compound & symmetry & method & remark & magnetization M [Bohr magnetons per atom] \\
\hline
Ba₅Bi₂O₂ & Cc & HSEsol & - & 0.00 \\
Cu₈Ge & I4/mmm & revTPSS & - & 0.00 \\
PbSnTeSe & R3m & r2SCAN+rVV10 & - & 0.00 \\
Pd6Ag3Te & C2/m & r2SCAN meta-GGA & - & 0.00 \\
ZnAlSbTe & Pmn21 & r2SCANh & - & 0.00 \\
PaSc₃Pd₁₂ & Im-3m & r2SCAN meta-GGA & - & 0.00 \\
Sc3Al & P63/mmc & vdW-DF-cx & the magnetic order is undecided & 0.09 \\
EuMnSbF & P4/nmm & r2SCAN meta-GGA & the magnetic order is undecided & 0.00 \\
ZrTa₃B₄ & Pmm2 & r2SCAN meta-GGA & - & 0.00 \\
SrPdAs & P6₃/mmc & r2SCAN meta-GGA & - & 0.00 \\
chalcopyrite ZnSnP₂ & - & HSE06+D3 & - & 0.00 \\
Zr4Co2In5 & P2/m & DFT (PBEsol) & - & 0.00 \\
HoRh2Ge2 & I4/mmm & r2SCAN meta-GGA & 4f moments left out & 0.00 \\
Fe₅O(PO₄)₃ & P2₁/m & r2SCAN+U & - & 0.00 \\
NaGeSbO₅ & C2/c & r2SCAN+rVV10 & - & 0.00 \\
RbIn₃S₅ & P2/m & HSE06 hybrid DFT & - & 0.00 \\